Simulation summary

According to GGA-PBE, tetragonal Cs2FeCl4 (cesium iron chloride) (I4/mmm) has a N(E_F) of 0.930 states/eV per atom, a spin polarization P close to the Fermi level of -100 % and a maximum site-projected spin moment of 3.528 μB.